First-principles data

Task: estimate the G0W0@ωB97X-D3(BJ)//ωB97X-D3(BJ) result for gaseous IrF4 (name: iridium tetrafluoride) (remark: not checked against measurements).
Answer: E_B of occupied level 13 (numbered from the HOMO, degenerate levels grouped) 18.0 eV, E_B of occupied level 14 (numbered from the HOMO, degenerate levels grouped) 18.6 eV, E_B of occupied level 15 (numbered from the HOMO, degenerate levels grouped) 19.1 eV, E_B of occupied level 16 (numbered from the HOMO, degenerate levels grouped) 19.3 eV, E_B of occupied level 17 (numbered from the HOMO, degenerate levels grouped) 19.7 eV and E_B of occupied level 18 (numbered from the HOMO, degenerate levels grouped) 37.1 eV

Task: estimate the G0W0@ωB97X-D3(BJ)//ωB97X-D3(BJ) result for gaseous GeCpMe3 (name: (cyclopentadienyl)trimethylgermane).
Answer: E_B of occupied level 13 (numbered from the HOMO, degenerate levels grouped) 17.9 eV

Q: What does G0W0@ωB97X-D3(BJ)//ωB97X-D3(BJ) give for gaseous HfF4(SMe2) (name: (dimethyl sulfide)tetrafluorohafnium) (remark: not checked against measurements)?
A: The E_B of occupied level 13 (numbered from the HOMO, degenerate levels grouped) is 20.8 eV, the E_B of occupied level 14 (numbered from the HOMO, degenerate levels grouped) is 23.9 eV, the E_B of occupied level 15 (numbered from the HOMO, degenerate levels grouped) is 26.0 eV, the E_B of occupied level 16 (numbered from the HOMO, degenerate levels grouped) is 35.3 eV and the E_B of occupied level 17 (numbered from the HOMO, degenerate levels grouped) is 36.0 eV.

Task: estimate the G0W0@ωB97X-D3(BJ)//ωB97X-D3(BJ) result for gaseous Ru(PF3)3 (name: tris(trifluorophosphine)ruthenium) (remark: not checked against measurements; a ground state's spin is unsure).
Answer: E_B of occupied level 13 (numbered from the HOMO, degenerate levels grouped) 19.2 eV, E_B of occupied level 14 (numbered from the HOMO, degenerate levels grouped) 19.2 eV, E_B of occupied level 15 (numbered from the HOMO, degenerate levels grouped) 19.7 eV, E_B of occupied level 16 (numbered from the HOMO, degenerate levels grouped) 22.5 eV, E_B of occupied level 17 (numbered from the HOMO, degenerate levels grouped) 38.2 eV and E_B of occupied level 18 (numbered from the HOMO, degenerate levels grouped) 39.7 eV

Q: What does G0W0@ωB97X-D3(BJ)//ωB97X-D3(BJ) give for gaseous Mo(EtCp)H2 (name: (ethylcyclopentadienyl)dihydridomolybdenum) (remark: not checked against measurements)?
A: The E_B of occupied level 13 (numbered from the HOMO, degenerate levels grouped) is 13.0 eV, the E_B of occupied level 14 (numbered from the HOMO, degenerate levels grouped) is 13.7 eV, the E_B of occupied level 15 (numbered from the HOMO, degenerate levels grouped) is 14.0 eV, the E_B of occupied level 16 (numbered from the HOMO, degenerate levels grouped) is 14.4 eV, the E_B of occupied level 17 (numbered from the HOMO, degenerate levels grouped) is 14.9 eV and the E_B of occupied level 18 (numbered from the HOMO, degenerate levels grouped) is 15.7 eV.

Task: estimate the G0W0@ωB97X-D3(BJ)//ωB97X-D3(BJ) result for gaseous FeF2(CO)4 (name: tetracarbonyldifluoroiron) (remark: not checked against measurements; a ground state's spin is unsure).
Answer: E_B of occupied level 13 (numbered from the HOMO, degenerate levels grouped) 17.7 eV, E_B of occupied level 14 (numbered from the HOMO, degenerate levels grouped) 18.1 eV, E_B of occupied level 15 (numbered from the HOMO, degenerate levels grouped) 20.3 eV, E_B of occupied level 16 (numbered from the HOMO, degenerate levels grouped) 20.7 eV, E_B of occupied level 17 (numbered from the HOMO, degenerate levels grouped) 32.9 eV and E_B of occupied level 18 (numbered from the HOMO, degenerate levels grouped) 36.5 eV

Q: What does G0W0@ωB97X-D3(BJ)//ωB97X-D3(BJ) give for gaseous TaF5(NMe3) (name: pentafluoro(trimethylamine)tantalum) (remark: not checked against measurements)?
A: The E_B of occupied level 13 (numbered from the HOMO, degenerate levels grouped) is 16.3 eV, the E_B of occupied level 14 (numbered from the HOMO, degenerate levels grouped) is 16.6 eV, the E_B of occupied level 15 (numbered from the HOMO, degenerate levels grouped) is 16.9 eV, the E_B of occupied level 16 (numbered from the HOMO, degenerate levels grouped) is 17.1 eV, the E_B of occupied level 17 (numbered from the HOMO, degenerate levels grouped) is 17.3 eV and the E_B of occupied level 18 (numbered from the HOMO, degenerate levels grouped) is 17.3 eV.

Q: What does G0W0@ωB97X-D3(BJ)//ωB97X-D3(BJ) give for gaseous Si(nPr)F3 (name: trifluoro(propyl)silane)?
A: The E_B of occupied level 13 (numbered from the HOMO, degenerate levels grouped) is 19.9 eV.

Q: What does G0W0@ωB97X-D3(BJ)//ωB97X-D3(BJ) give for gaseous GaCl(NEtMe) (name: chloro(ethylmethylamido)gallium) (remark: not checked against measurements)?
A: The E_B of occupied level 13 (numbered from the HOMO, degenerate levels grouped) is 15.8 eV, the E_B of occupied level 14 (numbered from the HOMO, degenerate levels grouped) is 16.2 eV, the E_B of occupied level 15 (numbered from the HOMO, degenerate levels grouped) is 19.8 eV, the E_B of occupied level 16 (numbered from the HOMO, degenerate levels grouped) is 21.6 eV, the E_B of occupied level 17 (numbered from the HOMO, degenerate levels grouped) is 24.2 eV and the E_B of occupied level 18 (numbered from the HOMO, degenerate levels grouped) is 24.2 eV.

Task: estimate the G0W0@ωB97X-D3(BJ)//ωB97X-D3(BJ) result for gaseous Hf(NMe2)3(O2CH) (name: tris(dimethylamido)(formato)hafnium) (remark: not checked against measurements).
Answer: E_B of occupied level 13 (numbered from the HOMO, degenerate levels grouped) 15.4 eV, E_B of occupied level 14 (numbered from the HOMO, degenerate levels grouped) 15.6 eV, E_B of occupied level 15 (numbered from the HOMO, degenerate levels grouped) 15.9 eV, E_B of occupied level 16 (numbered from the HOMO, degenerate levels grouped) 16.2 eV, E_B of occupied level 17 (numbered from the HOMO, degenerate levels grouped) 17.0 eV and E_B of occupied level 18 (numbered from the HOMO, degenerate levels grouped) 19.7 eV

Q: What does G0W0@ωB97X-D3(BJ)//ωB97X-D3(BJ) give for gaseous Nb(SH)5 (name: pentakis(sulfanyl)niobium) (remark: not checked against measurements)?
A: The E_B of occupied level 13 (numbered from the HOMO, degenerate levels grouped) is 22.9 eV.

Task: estimate the G0W0@ωB97X-D3(BJ)//ωB97X-D3(BJ) result for gaseous butyrolactone (name: γ-butyrolactone) (remark: not checked against measurements).
Answer: E_B of occupied level 13 (numbered from the HOMO, degenerate levels grouped) 21.0 eV, E_B of occupied level 14 (numbered from the HOMO, degenerate levels grouped) 23.9 eV, E_B of occupied level 15 (numbered from the HOMO, degenerate levels grouped) 25.9 eV, E_B of occupied level 16 (numbered from the HOMO, degenerate levels grouped) 31.7 eV and E_B of occupied level 17 (numbered from the HOMO, degenerate levels grouped) 33.9 eV

Task: estimate the G0W0@ωB97X-D3(BJ)//ωB97X-D3(BJ) result for gaseous InFBr (name: bromofluoroindium) (remark: not checked against measurements).
Answer: E_B of occupied level 13 (numbered from the HOMO, degenerate levels grouped) 34.5 eV

Q: What does G0W0@ωB97X-D3(BJ)//ωB97X-D3(BJ) give for gaseous Ta(NtBu)Cl (name: (tert-butylimido)chlorotantalum) (remark: not checked against measurements; spin-contaminated)?
A: The E_B of occupied level 13 (numbered from the HOMO, degenerate levels grouped) is 22.4 eV, the E_B of occupied level 14 (numbered from the HOMO, degenerate levels grouped) is 22.9 eV, the E_B of occupied level 15 (numbered from the HOMO, degenerate levels grouped) is 24.5 eV and the E_B of occupied level 16 (numbered from the HOMO, degenerate levels grouped) is 26.7 eV.

Q: What does G0W0@ωB97X-D3(BJ)//ωB97X-D3(BJ) give for gaseous NbPhCl4 (name: tetrachloro(phenyl)niobium) (remark: not checked against measurements)?
A: The E_B of occupied level 13 (numbered from the HOMO, degenerate levels grouped) is 14.0 eV, the E_B of occupied level 14 (numbered from the HOMO, degenerate levels grouped) is 14.9 eV, the E_B of occupied level 15 (numbered from the HOMO, degenerate levels grouped) is 15.4 eV, the E_B of occupied level 16 (numbered from the HOMO, degenerate levels grouped) is 15.9 eV, the E_B of occupied level 17 (numbered from the HOMO, degenerate levels grouped) is 17.6 eV and the E_B of occupied level 18 (numbered from the HOMO, degenerate levels grouped) is 19.9 eV.

Task: estimate the G0W0@ωB97X-D3(BJ)//ωB97X-D3(BJ) result for gaseous FeBr2 (name: iron dibromide) (remark: not checked against measurements).
Answer: E_B of occupied level 13 (numbered from the HOMO, degenerate levels grouped) 23.9 eV